First-principles data

* Ti3C2Cl2–1L-TiS3 interface: r2SCAN+rVV10 with HSE06 band edges (remark: this method failed a lab check: a barrier's change between two contacts, against spectra) n-type Schottky barrier 0.340 eV, p-type Schottky barrier 0.775 eV